First-principles data

Formula, Space group, System, Functional, Remark, Result, experimental value
UFe₂SiC, No. 63, -, r2SCAN, -, bulk modulus B0 143 GPa, -
HoTl₃, No. 221, NM calculation, r2SCAN, -, ΔEf -0.28 eV/atom, -
breithauptite (nickel monoantimonide), No. 194, "(10-10) facet, NM calculation", r2SCAN, -, work function Φ 4.68 eV, -
KLu₂CuS₄, No. 63, -, r2SCAN, -, hydrogenic donor binding energy 83.3 meV; aB* of a hydrogen-like donor 6.3 Å; effective static dielectric constant seen by a point charge 13.8, -
ZrCl₄ (zirconium chloride), No. 29, -, r²SCAN+rVV10, -, net magnetization 0.00 μ_B/atom, -
NbFeBe, Imma, -, r2SCAN, -, density 7.04 g/cm^3; E_hull (compound itself excluded from the hull) 38 meV per atom; cohesive energy (E_coh) 5.08 eV/atom; density of states at the Fermi energy 0.67 per eV per atom, -
NbWS₄, No. 6, -, r²SCAN+D4, -, density 5.95 g/cm^3; E_hull (compound itself excluded from the hull) 14 meV per atom; density of states at the Fermi energy 0.36 per eV per atom, -
Ag₈Ga₇BSe₈S₈, No. 1, (1-21) facet, r2SCAN, -, surface energy per unit area 0.37 J/m², -
FeGe₂ (iron digermanide), No. 140, -, r2SCAN, -, bulk modulus B0 117 GPa, -
SrCaMgP2, Cmc21, interstitial N, "r²SCAN+rVV10, against HSE06's band edges", -, acceptor CTL w.r.t. VBM 0.84 eV; energy separation between the deepest defect level and the nearest band edge 0.84 eV, -
AlB2-type zirconium boride, No. 191, "(0001) facet, slab: large", "BEEF-vdW, on RPBE's structures", -, BEEF-vdW adsorption energy of OH -2.70 eV, -
TaZnAl, No. 38, -, r2SCAN, -, ΔEf -0.32 eV/atom, -
AgIrS₂, No. 11, -, HSE06, -, theoretical Eg (direct) 2.11 eV; theoretical band gap with SOC 1.82 eV, -
Sr₃Fe₂TeO₉, No. 12, -, r2SCAN, -, ΔEf -2.29 eV/atom, -
Mg₈GaSb₇F₄₀, No. 1, -, r2SCAN, -, shear modulus μ 30 GPa; tensile modulus 75 GPa, -
La4Te3S, R-3m, (01-15) surface, r2SCAN, -, work function Φ 2.80 eV, -
α-manganous sulfide, No. 225, -, r²SCAN+U+rVV10, -, largest site-resolved magnetic moment 4.41 μB; saturation magnetization 0.00 T; E(lowest non-FM order) − E(FM) -64 meV per magnetic atom, "ordered moment 5 μB (α, for Mn, 4.2 K)"
Mn₅O₈, No. 12, "neutral V_Mn center, Mn-rich limit", r²SCAN+U, -, ΔEf 5.46 eV, -
Cs₂SmF₅, No. 62, -, r2SCAN, -, ΔEf -3.71 eV/atom, -
Ba₅Sb₂O₂, No. 46, -, HSE06, -, theoretical Eg (direct) 1.69 eV, -
Sc2Ti2O7, Fd-3m, -, r²SCAN+rVV10, -, density 4.24 g/cm^3; E_hull (compound itself excluded from the hull) 76 meV per atom; cohesive energy (E_coh) 7.01 eV/atom, -
Zn2SiO4, Pbca, Ga on Si's site, "r²SCAN, against HSE06's band edges", -, acceptor CTL w.r.t. VBM 1.69 eV; energy separation between the deepest defect level and the nearest band edge 1.69 eV, -
Bi4Te3S3, Cm, (100) surface, r²SCAN+rVV10, from the mean of two unlike faces, electron affinity (semilocal DFT) 4.75 eV; ionization potential (semilocal DFT) 5.21 eV, -
Ag₈Zn₃NiSc₄F₂₈, No. 2, -, r2SCAN, -, atomic volume 13.8 A^3/atom, -